Calculated properties

formula & system & method & remark & mean initial-state O 1s binding-energy shift (relative to the same atoms without the defect) [eV] \\
\hline
InGaZnO4 (amorphous, quench rate = 3 K/ps) & 14 O atoms (those within 4 Å of the defect) at an O vacancy holding two H (charge 0; as two H on metals; the missing O was bonded to 3 In and 1 Zn; nearest metals Zn at 1.9 Å, In at 2.2 Å, In at 2.2 Å, In at 2.3 Å and Ga at 3.1 Å) & r²SCAN & not checked against measurements; a learned potential made the glass & 0.15 \\